Within r2SCAN meta-GGA, B₃Ba₄KN₆ in Im3̄m, no. 229 is found to have a highest NQR line (N) of 0.478 MHz.

Ca₄Cl₁₂KLi₃ in Im3̄, no. 204 was studied in r2SCAN+rVV10, where its highest NQR line (Cl) equals 3.46 MHz.

BaH₆LaMn in F4̄3m, no. 216 was studied in r2SCAN meta-GGA, where its highest NQR line (H) equals 0.034 MHz.

Within r2SCAN meta-GGA, AgCu3Ta4O12 in Im-3 is found to have a highest NQR line (O) of 0.333 MHz.

B₂CoNbNi in I4̄m2, no. 119 was studied in r2SCAN meta-GGA, where its highest NQR line (B) equals 0.082 MHz.

F₆Hg₃O₂Zr in P3̄m1, no. 164 was studied in r2SCAN+rVV10, where its highest NQR line (O) equals 2.12 MHz, its field gradient Vzz (F) equals 2.94 ×10²¹ V/m² and its field gradient's asymmetry (F) equals 0.84.

Fr₂GdI₆K in Fm3̄m, no. 225 was studied in r2SCAN+rVV10, where its highest NQR line (I) equals 45.8 MHz.

AcIK₂O₆ in Fm3̄m, no. 225 was studied in r2SCAN meta-GGA, where its highest NQR line (O) equals 2.57 MHz.

S₃Se₃SiY₈ in R3̄m, no. 166 was studied in r2SCAN meta-GGA, where its highest NQR line (S) equals 1.03 MHz.

Ba₂MoO₆Sr in Fm3̄m, no. 225 was studied in r2SCAN meta-GGA, where its highest NQR line (O) equals 0.240 MHz.

double perovskite MgO₆Pb₂Te in Fm3̄m, no. 225 was studied in r2SCAN meta-GGA, where its highest NQR line (O) equals 1.78 MHz.

Ba₂NiO₆Re in Fm3̄m, no. 225 was studied in r2SCAN+U, where its highest NQR line (O) equals 0.947 MHz.